First-principles data

[hybrid DFT (HSE06)] orthorhombic CaZrO3 in Cmcm, (010) facet, 20.7 Å thick: computed Eg (direct) = 2.672 eV
[MEAM (force field)] tetragonal Pd5Ni2 in I4/mmm, (100) facet, 5.4 Å thick: surface energy = 1.69 J m-2
[MACE-MPA-0 (machine-learned potential)] trigonal Ca3ZnAl3Ge2 in P31m, Cu dopant on a Ge site, 1-in-6 replacement: substitution energy = 0.83 eV
[rVV10] Mg2VI6 in P-31m: shear modulus (VRH average) = 11.05 GPa, E_Hill = 28.18 GPa, elastic stiffness coefficient c11 = 50.84 GPa, elastic stiffness coefficient c12 = 15.02 GPa, elastic stiffness coefficient c13 = 9.83 GPa, elastic stiffness coefficient c33 = 27.32 GPa